Simulation summary

Ca2FeN2 (space group C2/m), (001) surface, 11.2 Å film by HSE06 (remark: not the ground state; doubtful) => calculated band gap 1.12 eV
LiTlZnSe₂(010) (space group C2/m), thickness t = 4.1 Å by HSE06 => calculated band gap 3.20 eV
AgAuPdSn(11-20) (space group P3m1), thickness t = 9.2 Å by HSE06 => calculated band gap 0.00 eV
Ti₂CrZn (space group P4/mmm) by HSE06 => calculated band gap 0.00 eV
BaTiF₆, slab model of the (11-20) surface, roughly 7 Å in thickness, outermost F sites occupied by Cl by N12-SX => calculated band gap 4.11 eV
Zn3S2Te (space group Imm2), (100) surface, 9.9 Å film by HSEsol => calculated band gap 3.03 eV
Sc₃ZnAl₂(101) (space group P4/mmm), thickness t = 12.5 Å by LDA => calculated band gap 0.00 eV
HfZr2Tl6Ga3 (space group Fmmm) by vdW-DF3-opt2 => calculated band gap 0.00 eV